At the r2SCANh level, Sn₄Ga₂₀TeO₄₀ [C2/m] shows a bandgap calculated with spin–orbit coupling (SOC) of 2.29 eV, a crystallographic density D_x of 5.83 g/cm3 and a decomposition energy ΔE_d (compound minus competing phases) of 36 meV/atom.